Simulation summary

Calculations on the Σ9 (114)[1-10] symmetric tilt grain boundary in bcc Fe with r2SCAN (remark: this method missed its lab check; r2SCAN probably overstates its magnetism) yield a grain-boundary energy, γ_GB of 1.486 J/m2 and a grain boundary expansion (excess volume per unit area) of 0.28 Å. Calculations on the Σ11 (441)/(-2-25)[1-10] asymmetric tilt grain boundary in bcc W with PBEsol (remark: the same calculation in r2SCAN missed its lab check) yield a grain-boundary energy, γ_GB of 2.713 J/m2. With r2SCAN, we obtain for the Σ39 (752)[-111] symmetric tilt grain boundary in fcc Cu (remark: this method missed its lab check) a grain-boundary energy, γ_GB of 0.961 J/m2 and a grain boundary expansion (excess volume per unit area) of 0.30 Å. With RPBE, we obtain for the asymmetric 19° grain boundary (5 2 -7 -16)/(1 5 -6 -17) in hcp Ru (remark: not checked against measurements) a grain-boundary energy γ_GB of 1.99 J/m2. With RPBE, we obtain for the Σ5 (210)[001] symmetric tilt grain boundary in C11b WSi2 (remark: not checked against measurements) a grain-boundary energy, γ_GB of 1.521 J/m2. Calculations on fcc silver bicrystal with a Σ3 [1-10] asymmetric tilt boundary joining (55-1) and (117) planes with PBEsol (remark: the same calculation in r2SCAN missed its lab check; a lower structure may exist) yield a grain-boundary energy, γ_GB of 0.377 J/m2. Calculations on the Σ5 (310)[001] symmetric tilt grain boundary in rock-salt TaC with PBEsol (remark: not checked against measurements) yield a grain-boundary energy, γ_GB of 2.438 J/m2. Calculations on the (33-62) twin–matrix interface in WC-type WC with PBEsol (remark: not checked against measurements) yield a grain-boundary energy, γ_GB of 4.129 J/m2. Calculations on the Σ7 (21-30)[0001] symmetric tilt grain boundary in hcp Zr with RPBE (remark: the same calculation in r2SCAN missed its lab check; a lower structure may exist; may depend on the cell's size) yield a grain-boundary energy, γ_GB of 0.485 J/m2. With RPBE, we obtain for the asymmetric 48.6° grain boundary (2 -5 0)/(-14 -1 8) (Σ87) in fcc Rh (remark: not checked against measurements) a grain-boundary energy γ_GB of 1.52 J/m2. With r2SCAN, we obtain for the (131) twin boundary in C54 TiSi2 (cell setting with a < b < c) (remark: not checked against measurements) a grain-boundary energy γ_GB of 0.543 J/m2 and a V_exc per unit area of -0.03 Å. With RPBE, we obtain for Σ5 (210)[001] symmetric tilt grain boundary in fcc Ir (remark: the same calculation in r2SCAN missed its lab check) a grain-boundary energy, γ_GB of 1.504 J/m2. Calculations on the (11-21)[1-100] symmetric tilt grain boundary in hcp Ti with RPBE (remark: the same calculation in r2SCAN missed its lab check; a lower structure may exist; may depend on the cell's size) yield a grain-boundary energy, γ_GB of 0.292 J/m2. With r2SCAN, we obtain for the Σ5 (001) twist grain boundary in rock-salt TiC (remark: not checked against measurements) a grain-boundary energy γ_GB of 1.998 J/m2 and a V_exc per unit area of -0.02 Å. With RPBE, we obtain for the asymmetric 35.4° grain boundary (1 -4 1)/(-11 -4 5) (Σ27) in bcc Mo (remark: not checked against measurements) a grain-boundary energy γ_GB of 1.95 J/m2. With RPBE, we obtain for the asymmetric 27.8° grain boundary (2 -8 7)/(-10 4 1) (Σ13) in L12 Ni3Si (remark: not checked against measurements; may depend on the cell's size) a grain-boundary energy γ_GB of 1.11 J/m2. Calculations on the Σ33 [11-2](714) symmetric tilt boundary in RhAl (CsCl structure) with PBEsol (remark: not checked against measurements) yield a grain-boundary energy, γ_GB of 1.627 J/m2. With PBEsol, we obtain for the (307)[010] STGB in C11b MoSi2 (remark: not checked against measurements) a grain-boundary energy, γ_GB of 1.695 J/m2. Calculations on the Σ19 (532)[-111] STGB in CsCl-type IrAl with RPBE (remark: not checked against measurements; may depend on the cell's size) yield a grain-boundary energy, γ_GB of 1.046 J/m2. Calculations on the (40-43) twin interface in MoP (WC type) with PBEsol (remark: not checked against measurements) yield a grain-boundary energy, γ_GB of 1.751 J/m2. With PBEsol, we obtain for the (221)[1-10] symmetric tilt grain boundary in rutile SnO2 (remark: not checked against measurements) a grain-boundary energy, γ_GB of 1.470 J/m2. Calculations on the Σ25 (430)[001] symmetric tilt grain boundary in diamond-cubic Si with r2SCAN (remark: not checked against measurements; may depend on the cell's size) yield a grain-boundary energy, γ_GB of 0.670 J/m2 and a grain boundary expansion (excess volume per unit area) of -0.02 Å. With PBEsol, we obtain for the Σ83 (119)[1-10] symmetric tilt grain boundary in rock-salt MgO (remark: not checked against measurements) a grain-boundary energy, γ_GB of 1.939 J/m2. Calculations on the fcc Al Σ33(118)/[1-10] symmetric tilt boundary with RPBE (remark: the same calculation in r2SCAN missed its lab check) yield a grain-boundary energy, γ_GB of 0.470 J/m2. Calculations on the Σ5 (001) twist grain boundary in bcc Ta with RPBE (remark: the same calculation in r2SCAN missed its lab check) yield a grain-boundary energy, γ_GB of 1.132 J/m2. With r2SCAN, we obtain for the (43-71) twin interface in TaN (WC type) (remark: not checked against measurements; a lower structure may exist) a grain-boundary energy, γ_GB of 2.898 J/m2 and a grain boundary expansion (excess volume per unit area) of 0.54 Å. Calculations on the Σ13 (320)[001] symmetric tilt grain boundary in rock-salt HfN with r2SCAN (remark: not checked against measurements) yield a grain-boundary energy γ_GB of 1.913 J/m2 and a V_exc per unit area of 0.48 Å. With r2SCAN, we obtain for the [010](201) symmetrical tilt boundary in rutile-type TiO2 (remark: not checked against measurements; may depend on the cell's size) a grain-boundary energy, γ_GB of 1.104 J/m2 and a grain boundary expansion (excess volume per unit area) of 0.63 Å. Calculations on the (-131) twin boundary in the monoclinic phase of HfO2 with PBEsol (remark: not checked against measurements) yield a grain-boundary energy, γ_GB of 1.297 J/m2. With PBEsol, we obtain for the Σ13 (31-40)[0001] symmetric tilt grain boundary in hcp Hf (remark: the same calculation in r2SCAN missed its lab check; may depend on the cell's size; the boundary is a wide layer) a grain-boundary energy, γ_GB of 0.722 J/m2. With r2SCAN, we obtain for the (314) twinning boundary in β-phase Sn (remark: this method missed its lab check; r2SCAN puts another bulk phase lower; a lower structure may exist; may depend on the cell's size; sensitive to the k-points) a grain-boundary energy, γ_GB of 0.228 J/m2 and a grain boundary expansion (excess volume per unit area) of 0.30 Å. Calculations on the Σ39 (752)[-111] symmetric tilt grain boundary in CsCl-type NiAl with PBEsol (remark: not checked against measurements) yield a grain-boundary energy, γ_GB of 1.145 J/m2.